Computed values

ordered Ta0.5Nb0.5WS4 (P1, #1); PBE+D3(BJ) (remark: doubtful: it relaxed to a cell whose proportions differ from the given one's by over 8%); ΔHf -1.06 eV atom⁻¹
TiRuNbN3 (P3m1); r2SCAN meta-GGA; ΔHf -0.89 eV atom⁻¹
ordered PbS0.5Se0.5 (P4/mmm, #123); GGA-PBE; ΔHf -0.54 eV atom⁻¹
CuBiO2 (P4mm); PBE+D3(BJ); ΔHf -0.67 eV atom⁻¹